First-principles data

| compound | case | method | remark | quadrupole coupling C_Q of ⁶⁷Zn [MHz] | field-gradient asymmetry η |
|---|---|---|---|---|---|
| amorphous InGaZnO4 | Zn atom (with a share of the trapped electrons; neighbours O at 2.02, 2.04 and 2.05 Å; nearest metal In at 2.52 Å; 3.48 Å from the defect) at interstitial H (charge -1; as a hydroxyl; nearest metals Zn at 2.6 Å, Ga at 2.7 Å, In at 2.7 Å, Zn at 2.8 Å and Ga at 2.8 Å) | HSE06 on r2SCAN geometries | such values missed their lab check; a learned potential made the glass; metals trap two of the electrons, and in HSE06 such forms are almost never as stable as charge +1 | 29.9 | 0.52 |